DFT (PBEsol) gives Be1 Cd3 Se1 Te3 in Cm, no. 8 (remark: doubtful) a one-third of the trace of the high-frequency dielectric tensor of 8.283 and a directionally averaged long-wavelength refractive index of 2.878.

DFT (PBEsol) predicts that Au1 Cu2 Se4 V1 in P-42m, no. 111 (remark: doubtful) has a one-third of the trace of the high-frequency dielectric tensor of 9.374 and a directionally averaged long-wavelength refractive index of 3.062.